DFT results

## B2 TiRu (Pm-3m), neutral Ti vacancy, 32-atom cell
PBE results
average nearest-neighbor outward relaxation at the defect site: 0.023 Å
displacement d_max of the most displaced host atom: 0.080 Å

## Al2Se3 (No. 9), neutral Al vacancy (VAl) (site 2 of 2), 30-atom cell
r2SCAN results
average nearest-neighbor outward relaxation at the defect site: -0.214 Å
displacement d_max of the most displaced host atom: 1.270 Å

## TiSSe (No. 156), neutral Ti vacancy (VTi), 27-atom cell
PBE+D3(BJ) results
average nearest-neighbor outward relaxation at the defect site: 0.033 Å
displacement d_max of the most displaced host atom: 0.146 Å

## MgPbO2 (No. 129), neutral Mg antisite on the Pb site (MgPb), 32-atom cell
PBEsol results
average nearest-neighbor outward relaxation at the defect site: -0.011 Å
displacement d_max of the most displaced host atom: 0.095 Å